## interstitial H near the interface of SiO2 on Si(111), 2.0 Å into the amorphous SiO2 from interface 1, bonded to 1 O at charge +1, bonded to 1 Si at charge -1
HSE06 results
remark: one site in one model; shallow levels aren't counted; its rebonding leaves an atom further out short of a bond; the defect moves or rebonds away from this site; its depth differs with its charge
charge state of lowest formation energy with E_F at the silicon valence band edge: 1 e
charge state of lowest formation energy at the Si conduction band minimum: -1 e

## near-interface O vacancy with incorporated F in the Si4O5N2/Si(001) stack, 4.7 Å deep in a-Si4O5N2, measured from interface 1
TASK results
remark: one site in one model; shallow levels aren't counted; its depth differs with its charge
charge state of lowest formation energy with E_F at the silicon valence band edge: 1 e
charge state of lowest formation energy at the Si conduction band minimum: 0.00 e

## a Si vacancy with added H near the interface of HfO2/SiO2 on Si(001), 3.0 Å into the Si from interface 1, the upper (001) face of Si against SiO2
r2SCAN results
remark: one site in one model; shallow levels aren't counted
charge state of lowest formation energy with E_F at the silicon valence band edge: 1 e
charge state of lowest formation energy at the Si conduction band minimum: -1 e

## Si vacancy near the Si2N2O/Si(001) interface, Δz = 5.0 Å into Si from interface 2, site with coordination 4 (all Si)
HSE06 results
remark: one site in one model; shallow levels aren't counted; a nearby site is lower; a lower state of another sort isn't counted
charge state of lowest formation energy with E_F at the silicon valence band edge: 0.00 e
charge state of lowest formation energy at the Si conduction band minimum: -1 e